Relaxed structures from a DFT study of Ta substituting for Ru at the coincidence interface of RuAl(110) with Ti-terminated TiN(111)

They can include metastable forms and reference structures, such as a clean host or a free molecule. Learned potentials proposed many of the starting structures, and made any amorphous part.

A periodic cell (Al78N63Ru77TaTi84), relaxed in r2SCAN with the first 68 atoms held:
303
Lattice="-2.9827 8.4365 0 -17.8964 -4.2182 0 0.049 0.2962 22.4024" pbc="T T T"
N -12.57 -0.913 18.349
N -15.535 -0.338 18.343
N -14.607 4.693 18.337
N -14.542 -3.151 18.364
N -17.485 -2.55 18.403
N -9.612 -1.518 18.416
N -18.515 0.248 18.357
N -7.617 0.705 18.439
N -10.617 1.309 18.4
N -13.598 1.882 18.378
N -16.556 2.457 18.387
N -19.497 3.048 18.406
N -8.658 3.514 18.415
N -11.647 4.104 18.364
N -3.623 5.074 18.389
N -6.622 5.694 18.447
N -4.571 7.875 18.431
N -4.587 0.071 18.464
N -2.596 2.283 18.455
N -5.631 2.909 18.454
N -9.627 6.313 18.472
Ti -12.896 -2.577 19.523
Ti -15.791 -1.997 19.533
Ti -11.995 2.434 19.497
Ti -0.883 2.808 19.515
Ti -14.958 3.036 19.514
Ti -12.997 5.222 19.54
Ti -4.922 6.165 19.546
Ti -7.98 -0.923 19.558
Ti -10.929 -0.317 19.562
Ti -13.887 0.222 19.587
Ti -2.849 0.608 19.623
Ti -16.855 0.752 19.596
Ti -5.904 1.201 19.615
Ti -8.972 1.828 19.593
Ti -3.946 3.429 19.582
Ti -17.883 3.623 19.553
Ti -7.011 4.033 19.61
Ti -10.038 4.619 19.611
Ti -1.94 5.539 19.564
Ti -7.95 6.827 19.589
Ti -2.895 8.449 19.572
Ru -15.34 4.634 21.64
Ru -18.453 4.808 21.649
Ru -12.335 0.42 21.672
Ru -9.36 0.365 21.673
Ru -15.378 0.53 21.69
Ru -18.414 0.641 21.697
Ru -0.652 0.641 21.748
Ru -12.19 4.625 21.726
Ru -3.452 4.836 21.716
Ru -6.486 0.363 21.788
Ru -9.165 4.659 21.817
Ru -6.302 4.822 21.774
Al -10.859 -1.746 21.929
Al -13.932 -1.593 21.899
Al -17.003 -1.483 21.92
Ru -3.638 0.549 21.852
Al -13.752 2.548 21.922
Al -10.732 2.527 21.921
Al -16.845 2.63 21.941
Al -7.798 2.546 21.99
Al -4.996 2.647 22.024
Al -2.088 2.718 21.974
Al -19.919 2.755 21.967
Al -10.791 6.669 22.092
Al -4.99 6.977 22.1
Al -7.888 6.814 22.215
Al -16.957 -3.947 1.531
Ru -15.452 -1.875 1.531
Ru -12.427 -1.933 1.526
Al -13.899 0.193 1.48
Al -10.918 0.156 1.498
Al -16.965 0.254 1.47
Ru -15.403 2.316 1.539
Al -16.916 4.44 1.497
Al -13.888 4.385 1.516
Al -2.034 4.488 1.54
Ru -9.429 -1.963 1.598
Ru -18.451 -1.84 1.583
Al -7.933 0.174 1.557
Al -2.051 0.272 1.618
Ru -12.385 2.279 1.555
Ru -9.414 2.283 1.598
Ru -6.46 2.318 1.643
Ru -18.432 2.369 1.556
Ru -3.513 2.359 1.632
Al -10.892 4.37 1.611
Al -4.966 4.457 1.616
Ru -3.511 6.603 1.637
Al -5.015 0.222 1.675
Al -7.904 4.408 1.664
Ru -9.437 6.495 1.73
Ru -6.462 6.57 1.739
Ru -15.479 0.217 3.53
Al -13.927 -1.898 3.643
Ru -18.429 0.233 3.64
Ru -12.423 0.2 3.617
Ru -9.383 0.197 3.594
Ru -18.41 4.45 3.628
Ru -15.41 4.435 3.637
Al -16.939 -1.894 3.675
Al -10.936 -1.908 3.685
Ru -6.473 0.209 3.742
Ru -0.522 0.233 3.686
Al -19.896 2.346 3.721
Al -16.93 2.347 3.664
Al -13.921 2.313 3.66
Al -10.927 2.312 3.707
Al -2.014 2.337 3.74
Ru -12.438 4.397 3.692
Ru -9.44 4.413 3.733
Ru -6.448 4.443 3.747
Ru -3.49 4.452 3.706
Ru -3.497 0.228 3.752
Al -7.94 2.332 3.764
Al -4.981 2.331 3.78
Al -10.945 6.506 3.779
Al -7.961 6.54 3.837
Al -4.967 6.557 3.806
Al -14.105 0.211 5.501
Al -10.757 0.223 5.54
Al -16.929 0.21 5.699
Al -16.915 4.441 5.735
Ru -18.403 -1.91 5.816
Ru -15.43 -1.913 5.751
Ru -9.451 -1.893 5.835
Al -7.96 0.229 5.83
Al -1.987 0.211 5.834
Ru -18.41 2.31 5.804
Ru -15.437 2.342 5.764
Al -19.892 4.422 5.762
Al -13.936 4.443 5.775
Al -10.96 4.431 5.812
Al -7.961 4.449 5.845
Al -1.996 4.419 5.79
Ru -12.428 -1.723 5.91
Al -4.985 0.222 5.87
Ru -12.446 2.172 5.933
Ru -6.469 2.335 5.894
Ru -3.485 2.315 5.88
Ru -9.446 2.351 5.851
Al -4.97 4.431 5.851
Ru -6.46 6.549 5.903
Ru -3.475 6.529 5.864
Ru -9.464 6.561 5.9
Ta -12.421 0.244 7.585
Ru -15.339 0.2 7.775
Al -14.02 -2.005 7.867
Al -16.868 -1.944 7.886
Ru -18.372 0.156 7.873
Ru -0.469 0.16 7.925
Ru -9.604 0.276 7.908
Al -16.929 2.298 7.888
Al -14.086 2.453 7.914
Ru -18.413 4.369 7.88
Ru -12.452 4.432 7.933
Ru -15.453 4.481 7.882
Al -10.84 -1.988 7.958
Ru -3.458 0.208 7.981
Ru -6.5 0.258 7.992
Al -19.875 2.254 7.97
Al -4.977 2.32 8.025
Al -1.948 2.275 7.978
Al -7.996 2.377 8.006
Al -10.882 2.501 7.978
Ru -3.467 4.389 7.954
Ru -9.469 4.53 7.958
Ru -6.484 4.453 7.966
Al -4.954 6.513 8.007
Al -10.988 6.607 8.008
Al -7.963 6.595 8.02
Al -16.849 0.092 9.8
Al -14.006 0.26 9.78
Al -10.995 0.433 9.941
Al -19.769 4.329 9.948
Al -1.921 4.297 9.947
Al -16.875 4.408 9.895
Al -1.847 0.106 9.999
Al -4.923 0.215 10.018
Al -8.019 0.361 9.982
Al -5.002 4.422 9.975
Al -14.054 4.51 9.955
Al -11.088 4.542 10.006
Al -8.063 4.532 9.994
Ru -15.233 -1.931 10.086
Ru -12.379 -1.684 10.07
Ru -15.551 2.261 10.143
Ru -12.66 2.374 10.093
Ru -18.2 -2.014 10.164
Ru -18.396 2.213 10.194
Ru -9.605 2.471 10.206
Ru -3.431 6.407 10.222
Ru -6.456 6.534 10.228
Ru -9.503 6.652 10.242
Ru -9.501 -1.761 10.258
Ru -3.385 2.247 10.267
Ru -6.5 2.412 10.272
Ti -12.94 -2.583 12.277
Ti -16.005 -1.993 12.313
Ti -11.795 2.429 12.311
Ti -1.046 2.823 12.342
Ti -14.824 3.025 12.317
Ti -17.886 3.625 12.335
Ti -12.856 5.221 12.341
Ti -4.982 6.302 12.322
Ti -7.949 6.832 12.33
Ti -7.918 -1.069 12.359
Ti -10.862 -0.471 12.399
Ti -13.88 0.227 12.358
Ti -3.064 0.614 12.384
Ti -16.916 0.886 12.368
Ti -5.959 1.193 12.392
Ti -8.837 1.82 12.395
Ti -3.955 3.43 12.362
Ti -6.88 4.015 12.402
Ti -9.84 4.616 12.425
Ti -2.001 5.733 12.35
Ti -3.059 8.464 12.406
N -11.237 -2.097 13.483
N -14.259 -1.462 13.455
N -17.267 -0.821 13.487
N -9.236 0.13 13.515
N -12.205 0.739 13.46
N -1.371 1.168 13.514
N -15.215 1.359 13.475
N -18.213 1.979 13.525
N -13.176 3.535 13.504
N -2.34 4.006 13.509
N -16.202 4.15 13.461
N -5.281 4.595 13.528
N -19.239 4.768 13.463
N -8.236 5.17 13.539
N -11.213 5.742 13.524
N -6.282 -0.471 13.57
N -4.312 1.768 13.551
N -7.228 2.36 13.58
N -10.188 2.946 13.556
N -3.322 6.805 13.56
N -6.302 7.391 13.574
Ti -14.584 -3.137 14.645
Ti -17.566 -2.523 14.691
Ti -9.567 -1.55 14.71
Ti -12.572 -0.94 14.683
Ti -15.572 -0.324 14.675
Ti -18.567 0.298 14.701
Ti -7.613 0.672 14.749
Ti -10.569 1.273 14.703
Ti -13.539 1.862 14.666
Ti -2.644 2.295 14.722
Ti -16.532 2.485 14.678
Ti -19.523 3.113 14.708
Ti -11.561 4.088 14.731
Ti -14.567 4.7 14.682
Ti -3.641 5.132 14.718
Ti -6.614 5.708 14.726
Ti -9.573 6.293 14.736
Ti -4.632 7.93 14.749
Ti -4.64 0.084 14.772
Ti -5.606 2.891 14.76
Ti -8.57 3.496 14.77
N -12.906 -2.609 15.911
N -15.883 -2.007 15.924
N -10.92 -0.394 15.942
N -13.902 0.204 15.914
N -16.88 0.806 15.928
N -11.911 2.412 15.94
N -14.895 3.01 15.918
N -17.873 3.623 15.932
N -12.908 5.231 15.942
N -7.93 -0.992 15.985
N -2.971 0.623 15.994
N -5.947 1.224 16.009
N -8.925 1.819 15.983
N -0.977 2.822 15.956
N -3.963 3.43 15.984
N -6.942 4.041 16.001
N -9.923 4.64 15.984
N -1.97 5.635 15.958
N -4.956 6.248 15.989
N -7.933 6.848 16.008
N -2.964 8.449 15.961
Ti -14.213 -1.468 17.147
Ti -11.24 -2.058 17.175
Ti -17.206 -0.876 17.168
Ti -6.28 -0.45 17.242
Ti -9.28 0.163 17.218
Ti -12.26 0.758 17.187
Ti -1.291 1.14 17.229
Ti -15.222 1.345 17.192
Ti -18.197 1.921 17.199
Ti -7.269 2.355 17.243
Ti -10.271 2.962 17.193
Ti -13.265 3.556 17.152
Ti -2.312 3.94 17.208
Ti -16.231 4.161 17.156
Ti -5.303 4.564 17.238
Ti -19.194 4.758 17.195
Ti -11.268 5.78 17.225
Ti -3.269 6.755 17.214
Ti -6.265 7.377 17.247
Ti -4.267 1.754 17.273
Ti -8.295 5.192 17.26

A periodic cell (Al78N63Ru77TaTi84), relaxed in r2SCAN with the first 68 atoms held:
303
Lattice="-2.9827 8.4365 0 -17.8964 -4.2182 0 0.049 0.2962 22.4024" pbc="T T T"
N -12.57 -0.913 18.349
N -15.535 -0.338 18.343
N -14.607 4.693 18.337
N -14.542 -3.151 18.364
N -17.485 -2.55 18.403
N -9.612 -1.518 18.416
N -18.515 0.248 18.357
N -7.617 0.705 18.439
N -10.617 1.309 18.4
N -13.598 1.882 18.378
N -16.556 2.457 18.387
N -19.497 3.048 18.406
N -8.658 3.514 18.415
N -11.647 4.104 18.364
N -3.623 5.074 18.389
N -6.622 5.694 18.447
N -4.571 7.875 18.431
N -4.587 0.071 18.464
N -2.596 2.283 18.455
N -5.631 2.909 18.454
N -9.627 6.313 18.472
Ti -12.896 -2.577 19.523
Ti -15.791 -1.997 19.533
Ti -11.995 2.434 19.497
Ti -0.883 2.808 19.515
Ti -14.958 3.036 19.514
Ti -12.997 5.222 19.54
Ti -4.922 6.165 19.546
Ti -7.98 -0.923 19.558
Ti -10.929 -0.317 19.562
Ti -13.887 0.222 19.587
Ti -2.849 0.608 19.623
Ti -16.855 0.752 19.596
Ti -5.904 1.201 19.615
Ti -8.972 1.828 19.593
Ti -3.946 3.429 19.582
Ti -17.883 3.623 19.553
Ti -7.011 4.033 19.61
Ti -10.038 4.619 19.611
Ti -1.94 5.539 19.564
Ti -7.95 6.827 19.589
Ti -2.895 8.449 19.572
Ru -15.34 4.634 21.64
Ru -18.453 4.808 21.649
Ru -12.335 0.42 21.672
Ru -9.36 0.365 21.673
Ru -15.378 0.53 21.69
Ru -18.414 0.641 21.697
Ru -0.652 0.641 21.748
Ru -12.19 4.625 21.726
Ru -3.452 4.836 21.716
Ru -6.486 0.363 21.788
Ru -9.165 4.659 21.817
Ru -6.302 4.822 21.774
Al -10.859 -1.746 21.929
Al -13.932 -1.593 21.899
Al -17.003 -1.483 21.92
Ru -3.638 0.549 21.852
Al -13.752 2.548 21.922
Al -10.732 2.527 21.921
Al -16.845 2.63 21.941
Al -7.798 2.546 21.99
Al -4.996 2.647 22.024
Al -2.088 2.718 21.974
Al -19.919 2.755 21.967
Al -10.791 6.669 22.092
Al -4.99 6.977 22.1
Al -7.888 6.814 22.215
Al -16.953 -3.957 1.532
Ru -15.442 -1.884 1.523
Ru -12.424 -1.942 1.523
Al -16.938 0.24 1.505
Al -13.907 0.183 1.486
Al -10.909 0.15 1.503
Ru -15.399 2.303 1.539
Al -16.918 4.429 1.484
Al -13.889 4.375 1.502
Al -2.033 4.478 1.546
Ru -9.429 -1.968 1.6
Ru -18.444 -1.848 1.581
Al -7.956 0.171 1.598
Al -2.047 0.263 1.627
Ru -12.385 2.267 1.552
Ru -9.419 2.273 1.588
Ru -6.462 2.309 1.638
Ru -18.427 2.356 1.56
Ru -3.51 2.35 1.624
Al -10.886 4.362 1.594
Al -4.965 4.448 1.628
Ru -3.508 6.595 1.638
Al -5.014 0.215 1.678
Al -7.9 4.402 1.662
Ru -9.439 6.489 1.734
Ru -6.459 6.56 1.739
Al -16.897 -1.902 3.644
Al -13.923 -1.916 3.637
Ru -18.418 0.211 3.645
Ru -15.416 0.201 3.597
Ru -12.42 0.184 3.609
Ru -18.401 4.422 3.629
Ru -15.416 4.407 3.615
Al -10.94 -1.928 3.676
Ru -9.45 0.179 3.663
Ru -6.477 0.195 3.741
Ru -0.505 0.217 3.692
Al -19.895 2.319 3.729
Al -16.917 2.308 3.657
Al -13.914 2.298 3.651
Al -10.926 2.296 3.698
Al -7.978 2.303 3.721
Al -2.014 2.32 3.726
Ru -12.428 4.395 3.66
Ru -9.445 4.409 3.725
Ru -3.486 4.435 3.716
Ru -3.493 0.213 3.755
Al -4.973 2.318 3.762
Ru -6.458 4.425 3.754
Al -10.956 6.516 3.775
Al -7.952 6.532 3.841
Al -4.965 6.54 3.818
Ru -15.403 -1.933 5.749
Al -16.904 0.185 5.693
Al -13.927 0.193 5.669
Al -10.933 0.209 5.723
Al -16.906 4.4 5.733
Al -13.933 4.417 5.74
Ru -18.344 -1.941 5.755
Ru -12.426 -1.911 5.759
Ru -9.468 -1.902 5.828
Al -7.982 0.203 5.811
Al -1.982 0.19 5.841
Ru -18.393 2.275 5.804
Ru -15.422 2.3 5.753
Ru -12.445 2.318 5.771
Ru -9.461 2.33 5.832
Ru -6.526 2.323 5.818
Al -19.863 4.381 5.776
Al -10.958 4.43 5.803
Al -1.995 4.387 5.811
Al -4.978 0.21 5.876
Ru -3.481 2.292 5.865
Al -7.984 4.448 5.851
Al -4.963 4.411 5.865
Ru -9.471 6.546 5.893
Ru -3.468 6.491 5.888
Ru -6.461 6.55 5.929
Al -13.886 -1.934 7.831
Ru -15.418 0.153 7.77
Ru -12.444 0.231 7.768
Al -13.981 2.317 7.845
Al -5.141 2.317 7.83
Al -1.793 2.265 7.8
Al -16.847 -1.989 7.884
Al -10.943 -1.881 7.903
Ru -18.339 0.145 7.868
Ru -0.457 0.111 7.929
Ru -9.475 0.258 7.895
Al -16.895 2.286 7.882
Al -11.001 2.362 7.901
Ru -18.37 4.366 7.885
Ru -15.414 4.42 7.86
Ru -12.476 4.444 7.901
Ru -6.507 0.217 7.969
Al -19.854 2.218 7.972
Al -8.002 2.355 7.994
Ru -9.504 4.455 7.961
Ru -6.505 4.453 7.964
Al -4.947 6.481 8.016
Al -10.992 6.559 7.989
Al -7.984 6.564 8.016
Ru -3.449 0.335 8.148
Ru -3.461 4.232 8.099
Al -13.94 0.193 9.694
Al -16.819 0.031 9.829
Al -11.042 0.344 9.805
Al -19.75 4.295 9.946
Al -16.813 4.388 9.892
Al -14.024 4.47 9.917
Al -8.008 0.333 9.976
Ta -3.449 2.209 9.98
Al -1.74 4.357 9.987
Al -11.13 4.466 9.99
Al -8.067 4.458 9.996
Al -5.131 4.492 10.029
Ru -15.219 -1.973 10.062
Ru -12.364 -1.786 10.116
Al -1.728 -0.038 10.07
Al -5.123 0.076 10.052
Ru -15.513 2.196 10.141
Ru -12.664 2.347 10.09
Ru -18.259 -2.068 10.158
Ru -9.499 -1.778 10.233
Ru -18.329 2.242 10.176
Ru -9.646 2.387 10.175
Ru -6.408 2.372 10.243
Ru -3.399 6.31 10.234
Ru -9.547 6.53 10.24
Ru -6.485 6.556 10.232
Ti -12.957 -2.575 12.303
Ti -16.004 -1.981 12.296
Ti -13.893 0.237 12.32
Ti -11.8 2.439 12.304
Ti -14.827 3.025 12.301
Ti -17.903 3.64 12.338
Ti -12.867 5.234 12.317
Ti -4.983 6.309 12.346
Ti -7.92 -1.064 12.355
Ti -10.871 -0.449 12.353
Ti -3.057 0.616 12.397
Ti -16.922 0.898 12.371
Ti -5.937 1.216 12.409
Ti -8.839 1.841 12.372
Ti -1.065 2.836 12.351
Ti -3.956 3.471 12.405
Ti -6.88 4.036 12.425
Ti -9.845 4.624 12.406
Ti -2.003 5.733 12.366
Ti -7.954 6.831 12.352
Ti -3.054 8.472 12.417
N -12.212 0.745 13.441
N -16.263 -3.654 13.468
N -11.239 -2.08 13.473
N -14.272 -1.444 13.451
N -17.27 -0.814 13.487
N -9.239 0.141 13.494
N -1.365 1.175 13.524
N -15.218 1.368 13.467
N -18.217 1.989 13.528
N -10.191 2.953 13.548
N -13.181 3.543 13.494
N -2.332 4.019 13.538
N -16.209 4.153 13.456
N -5.288 4.607 13.544
N -8.24 5.174 13.544
N -11.221 5.749 13.513
N -6.284 -0.462 13.565
N -4.306 1.78 13.563
N -7.233 2.367 13.58
N -3.322 6.812 13.568
N -6.304 7.398 13.579
Ti -14.591 -3.131 14.645
Ti -17.561 -2.513 14.693
Ti -9.576 -1.541 14.699
Ti -12.575 -0.927 14.672
Ti -15.57 -0.313 14.671
Ti -18.569 0.304 14.704
Ti -7.614 0.68 14.743
Ti -10.567 1.277 14.689
Ti -13.545 1.866 14.654
Ti -2.647 2.3 14.733
Ti -16.534 2.498 14.676
Ti -19.526 3.121 14.718
Ti -11.567 4.096 14.722
Ti -14.567 4.703 14.669
Ti -3.642 5.133 14.724
Ti -6.616 5.716 14.744
Ti -9.578 6.298 14.733
Ti -4.635 0.092 14.772
Ti -5.603 2.898 14.763
Ti -8.575 3.503 14.766
Ti -4.636 7.936 14.756
N -12.905 -2.603 15.906
N -15.883 -2 15.924
N -10.922 -0.389 15.933
N -13.902 0.21 15.909
N -16.88 0.811 15.929
N -11.913 2.416 15.932
N -14.893 3.017 15.915
N -17.873 3.629 15.934
N -12.91 5.237 15.934
N -7.935 -0.988 15.98
N -2.972 0.627 16
N -5.95 1.226 16.01
N -8.93 1.822 15.978
N -0.977 2.826 15.959
N -3.963 3.434 15.99
N -6.944 4.042 16.005
N -9.927 4.643 15.982
N -1.968 5.642 15.964
N -4.956 6.252 15.996
N -7.936 6.852 16.01
N -2.964 8.455 15.965
Ti -14.214 -1.464 17.144
Ti -13.266 3.558 17.149
Ti -11.24 -2.056 17.17
Ti -17.205 -0.874 17.169
Ti -6.282 -0.45 17.243
Ti -9.282 0.164 17.215
Ti -12.261 0.76 17.181
Ti -1.29 1.141 17.23
Ti -15.222 1.346 17.189
Ti -18.194 1.924 17.203
Ti -7.273 2.357 17.243
Ti -10.273 2.962 17.189
Ti -2.311 3.944 17.213
Ti -16.23 4.164 17.154
Ti -5.304 4.567 17.243
Ti -19.192 4.76 17.197
Ti -11.269 5.781 17.223
Ti -3.27 6.757 17.221
Ti -4.269 1.755 17.275
Ti -8.298 5.194 17.262
Ti -6.266 7.38 17.251

A periodic cell (Al78N63Ru77TaTi84), relaxed in r2SCAN with the first 68 atoms held:
303
Lattice="-2.9827 8.4365 0 -17.8964 -4.2182 0 0.049 0.2962 22.4024" pbc="T T T"
N -12.57 -0.913 18.349
N -15.535 -0.338 18.343
N -14.607 4.693 18.337
N -14.542 -3.151 18.364
N -17.485 -2.55 18.403
N -9.612 -1.518 18.416
N -18.515 0.248 18.357
N -7.617 0.705 18.439
N -10.617 1.309 18.4
N -13.598 1.882 18.378
N -16.556 2.457 18.387
N -19.497 3.048 18.406
N -8.658 3.514 18.415
N -11.647 4.104 18.364
N -3.623 5.074 18.389
N -6.622 5.694 18.447
N -4.571 7.875 18.431
N -4.587 0.071 18.464
N -2.596 2.283 18.455
N -5.631 2.909 18.454
N -9.627 6.313 18.472
Ti -12.896 -2.577 19.523
Ti -15.791 -1.997 19.533
Ti -11.995 2.434 19.497
Ti -0.883 2.808 19.515
Ti -14.958 3.036 19.514
Ti -12.997 5.222 19.54
Ti -4.922 6.165 19.546
Ti -7.98 -0.923 19.558
Ti -10.929 -0.317 19.562
Ti -13.887 0.222 19.587
Ti -2.849 0.608 19.623
Ti -16.855 0.752 19.596
Ti -5.904 1.201 19.615
Ti -8.972 1.828 19.593
Ti -3.946 3.429 19.582
Ti -17.883 3.623 19.553
Ti -7.011 4.033 19.61
Ti -10.038 4.619 19.611
Ti -1.94 5.539 19.564
Ti -7.95 6.827 19.589
Ti -2.895 8.449 19.572
Ru -15.34 4.634 21.64
Ru -18.453 4.808 21.649
Ru -12.335 0.42 21.672
Ru -9.36 0.365 21.673
Ru -15.378 0.53 21.69
Ru -18.414 0.641 21.697
Ru -0.652 0.641 21.748
Ru -12.19 4.625 21.726
Ru -3.452 4.836 21.716
Ru -6.486 0.363 21.788
Ru -9.165 4.659 21.817
Ru -6.302 4.822 21.774
Al -10.859 -1.746 21.929
Al -13.932 -1.593 21.899
Al -17.003 -1.483 21.92
Ru -3.638 0.549 21.852
Al -13.752 2.548 21.922
Al -10.732 2.527 21.921
Al -16.845 2.63 21.941
Al -7.798 2.546 21.99
Al -4.996 2.647 22.024
Al -2.088 2.718 21.974
Al -19.919 2.755 21.967
Al -10.791 6.669 22.092
Al -4.99 6.977 22.1
Al -7.888 6.814 22.215
Al -16.952 -3.953 1.535
Ru -15.446 -1.88 1.531
Ru -12.422 -1.938 1.523
Al -16.934 0.243 1.511
Al -13.906 0.185 1.493
Al -10.904 0.153 1.506
Ru -15.395 2.304 1.532
Ru -12.375 2.269 1.543
Ru -18.424 2.359 1.549
Al -16.916 4.433 1.486
Al -13.884 4.377 1.498
Al -2.027 4.483 1.546
Ru -9.426 -1.964 1.598
Ru -18.441 -1.842 1.585
Al -7.952 0.173 1.599
Al -2.041 0.267 1.625
Ru -9.409 2.275 1.595
Ru -6.458 2.311 1.644
Ru -3.507 2.355 1.633
Al -10.877 4.364 1.592
Al -4.962 4.453 1.624
Ru -3.507 6.599 1.63
Al -5.013 0.219 1.674
Al -7.899 4.403 1.66
Ru -9.437 6.492 1.731
Ru -6.463 6.565 1.729
Al -13.918 -1.912 3.644
Ru -15.416 0.203 3.607
Ru -12.41 0.185 3.61
Al -16.916 2.317 3.636
Al -13.886 2.298 3.619
Ru -18.399 4.436 3.629
Ru -15.403 4.413 3.609
Al -16.917 -1.894 3.685
Al -10.928 -1.92 3.676
Ru -18.414 0.216 3.653
Ru -9.435 0.189 3.669
Ru -6.469 0.203 3.744
Ru -3.492 0.227 3.749
Ru -0.506 0.232 3.694
Al -19.888 2.336 3.699
Al -10.915 2.299 3.695
Al -2.002 2.33 3.749
Ru -12.415 4.404 3.653
Ru -9.433 4.41 3.73
Ru -6.453 4.427 3.75
Ru -3.479 4.443 3.713
Al -7.948 2.309 3.755
Al -4.973 2.326 3.779
Al -10.945 6.522 3.772
Al -7.951 6.536 3.831
Al -4.981 6.552 3.773
Al -16.917 0.196 5.725
Al -13.913 0.188 5.679
Al -10.92 0.214 5.728
Ru -15.375 2.31 5.686
Al -16.897 4.415 5.728
Al -13.906 4.432 5.734
Ru -18.384 -1.902 5.844
Ru -15.401 -1.927 5.765
Ru -12.41 -1.908 5.757
Ru -9.444 -1.888 5.827
Al -7.96 0.22 5.82
Al -1.985 0.216 5.834
Ru -18.394 2.298 5.767
Ru -12.426 2.324 5.76
Ru -9.446 2.337 5.84
Al -19.869 4.415 5.781
Al -10.947 4.435 5.799
Al -1.974 4.414 5.818
Ru -3.505 6.524 5.801
Al -4.968 0.215 5.867
Ru -6.471 2.323 5.888
Ru -3.476 2.315 5.884
Al -7.959 4.438 5.854
Al -4.972 4.415 5.853
Ru -9.457 6.549 5.892
Ru -6.458 6.54 5.897
Al -16.782 2.317 7.682
Al -13.87 -1.928 7.819
Ru -15.41 0.16 7.785
Ru -12.426 0.239 7.777
Al -19.965 2.3 7.779
Al -13.962 2.318 7.818
Al -16.842 -1.973 7.892
Al -10.918 -1.864 7.896
Ru -0.468 0.174 7.927
Ru -9.456 0.27 7.903
Al -10.994 2.37 7.902
Ru -15.382 4.433 7.852
Ru -12.453 4.454 7.9
Ru -6.478 0.237 7.974
Ru -3.452 0.186 7.987
Al -4.972 2.307 8.014
Al -1.947 2.283 7.984
Al -7.987 2.368 8.005
Ru -18.353 4.31 7.953
Ru -6.476 4.441 7.973
Ru -3.461 4.388 7.956
Ru -9.492 4.467 7.954
Al -4.939 6.505 7.994
Al -10.967 6.58 7.995
Al -7.967 6.553 8.011
Ru -18.363 0.281 8.063
Al -13.913 0.196 9.695
Al -11.021 0.37 9.812
Al -16.651 -0.116 9.908
Al -19.805 4.414 9.949
Al -16.712 4.455 9.912
Al -13.987 4.495 9.912
Al -1.827 0.078 10.008
Al -4.957 0.162 10.008
Al -7.98 0.354 9.981
Ta -18.295 2.106 9.951
Al -2.083 4.156 10.036
Al -4.98 4.419 9.978
Al -11.104 4.503 9.987
Al -8.074 4.488 9.987
Ru -15.148 -2.017 10.077
Ru -12.318 -1.768 10.124
Ru -15.66 2.194 10.105
Ru -12.698 2.361 10.094
Ru -18.227 -1.999 10.174
Ru -9.466 -1.757 10.234
Ru -9.653 2.414 10.181
Ru -3.291 6.403 10.201
Ru -6.433 6.511 10.219
Ru -9.492 6.602 10.238
Ru -3.448 2.154 10.271
Ru -6.495 2.411 10.271
Ti -12.956 -2.566 12.316
Ti -16.006 -1.981 12.307
Ti -13.91 0.235 12.32
Ti -11.807 2.437 12.298
Ti -14.841 3.032 12.308
Ti -17.892 3.649 12.348
Ti -12.875 5.232 12.32
Ti -4.979 6.306 12.324
Ti -7.95 6.826 12.33
Ti -7.927 -1.065 12.35
Ti -10.88 -0.449 12.357
Ti -3.061 0.612 12.383
Ti -16.948 0.886 12.403
Ti -5.951 1.194 12.392
Ti -8.839 1.834 12.37
Ti -1.045 2.836 12.373
Ti -3.966 3.423 12.377
Ti -6.876 4.017 12.399
Ti -9.846 4.622 12.413
Ti -2.003 5.715 12.414
Ti -3.054 8.467 12.416
N -12.219 0.746 13.437
N -16.262 -3.655 13.472
N -11.241 -2.079 13.479
N -14.274 -1.443 13.46
N -17.269 -0.821 13.508
N -9.243 0.137 13.494
N -1.373 1.169 13.523
N -15.228 1.37 13.468
N -10.195 2.952 13.544
N -13.188 3.545 13.489
N -2.349 4.004 13.532
N -16.213 4.154 13.458
N -5.284 4.597 13.532
N -8.24 5.17 13.535
N -11.223 5.746 13.512
N -6.284 -0.472 13.562
N -4.313 1.765 13.56
N -18.222 1.989 13.551
N -7.231 2.36 13.574
N -3.322 6.805 13.567
N -6.3 7.386 13.573
Ti -14.586 -3.13 14.653
Ti -17.563 -2.521 14.696
Ti -9.576 -1.543 14.699
Ti -12.576 -0.923 14.677
Ti -15.572 -0.315 14.678
Ti -18.572 0.304 14.724
Ti -7.614 0.675 14.741
Ti -10.568 1.278 14.689
Ti -13.546 1.865 14.653
Ti -2.649 2.294 14.731
Ti -16.544 2.499 14.682
Ti -19.528 3.118 14.719
Ti -11.572 4.094 14.721
Ti -14.574 4.704 14.674
Ti -3.651 5.129 14.731
Ti -6.618 5.705 14.726
Ti -9.579 6.295 14.731
Ti -4.643 0.081 14.77
Ti -5.613 2.891 14.764
Ti -8.576 3.498 14.762
Ti -4.633 7.928 14.753
N -12.907 -2.601 15.911
N -15.885 -2.001 15.928
N -10.922 -0.389 15.933
N -13.903 0.211 15.911
N -16.881 0.811 15.937
N -11.915 2.415 15.93
N -14.897 3.016 15.916
N -17.875 3.628 15.937
N -12.911 5.235 15.935
N -7.935 -0.99 15.979
N -2.974 0.621 15.997
N -5.951 1.222 16.007
N -8.93 1.82 15.976
N -0.979 2.822 15.963
N -3.968 3.428 15.988
N -6.947 4.041 16
N -9.929 4.64 15.978
N -1.975 5.639 15.969
N -4.962 6.248 15.992
N -7.937 6.847 16.005
N -2.966 8.452 15.967
Ti -14.212 -1.464 17.147
Ti -13.266 3.558 17.15
Ti -11.242 -2.057 17.169
Ti -17.206 -0.875 17.175
Ti -6.283 -0.451 17.24
Ti -9.282 0.164 17.213
Ti -12.262 0.761 17.181
Ti -1.291 1.139 17.231
Ti -15.222 1.347 17.191
Ti -18.197 1.923 17.203
Ti -7.273 2.355 17.24
Ti -10.274 2.962 17.189
Ti -2.315 3.941 17.215
Ti -16.23 4.164 17.16
Ti -5.305 4.564 17.239
Ti -19.194 4.76 17.197
Ti -11.269 5.78 17.223
Ti -3.27 6.755 17.219
Ti -6.267 7.377 17.248
Ti -4.27 1.753 17.274
Ti -8.297 5.192 17.258
